Simulation summary

With PBE, we obtain for rock-salt niobium monocarbide a near-Fermi-level density of states (DOS, window half-width ≈ 0.4 eV) of 0.380 states/eV per atom.

With PBEsol, we obtain for Zn on the Ga site (site 1 of 2) in ordered Ga0.75Al0.25P in P-4m2 (16.7% Zn) a cell parameter a of 3.841 angstrom, a lattice constant c of 10.89 angstrom, an average distance from the dopant site to its 4 nearest neighbors of 2.335 angstrom and a relative change in volume per atom of -0.504 %.

With PBE, we obtain for Ga4Al4N2As5P in Cm an avg. distance from P to its 4 NNs of 2.459 angstrom and an avg. distance from As to its 4 NNs of 2.455 angstrom.

With revPBE, we obtain for Al2NP in P3m1 (remark: doubtful: it includes the strain energy of another functional's geometry) a heat of formation of -0.61 eV per atom.

With HSE06@PBE, we obtain for a nanosheet of InS (indium monosulfide) in P63/mmc (1 layer) an ionization potential of 6.93 eV.

With PBEsol, we obtain for NaLiO4 in P2/m a shortest nearest-neighbor distance of 1.342 angstrom.

Calculations on a TiSiC2(10-10) slab in P63mc (11.1 Å film) with PBE yield an ionization potential of 3.22 eV.

Calculations on KNa3Ag8S6 in Cm with PET-OMAD-S (machine-learned potential) yield a heat of formation of -0.44 eV per atom.